First-principles data

Compound & System & Theory & Remark & ΔΦ [eV] \\
\hline
bare Ta(110) & ordered monolayer of the alcohol C18H38O (R-OH → RO* + ½ H2, R = octadecyl), 4.35 molecules per nm², 1 per cell & optB88-vdW on rev-vdW-DF2 geometries & this kind of calculation missed its lab check; such changes were mostly too negative; noisy by about 0.05 eV & -2.37 \\
bare Ru(10$\bar{1}$0) surface & ordered monolayer of the amine C6H7N (R-NH2 → RNH2*, R = phenyl), Γ = 3.49 molecules nm⁻², 2/cell & BEEF-vdW on rev-vdW-DF2 geometries & this kind of calculation missed its lab check; such changes were mostly too negative; a ring has leant over, and binds through its carbons & -1.89 \\
bare RuAl(110) surface & ordered monolayer of the phosphonic acid C11H25O3P (R-PO(OH)2 → RPO3H* + ½ H2, R = undecyl), Γ = 3.99 molecules nm⁻², 1/cell & r2SCAN+rVV10 on rev-vdW-DF2 geometries & this kind of calculation missed its lab check; r2SCAN+rVV10's magnetism here may be an artefact; such changes were mostly too negative & -1.08 \\
bare Pt(111) surface & ordered monolayer of the phosphonic acid C6H7O3P (R-PO(OH)2 → RPO3* + H2, R = phenyl), Γ = 5 molecules nm⁻², 2/cell & BEEF-vdW on rev-vdW-DF2 geometries & this kind of calculation missed its lab check; such changes were mostly too negative & -1.71 \\